First-principles data

[r2SCAN + SOC] AsCuKRb (space group P21/m): r²SCAN energy gap with spin-orbit interaction = 1.31 eV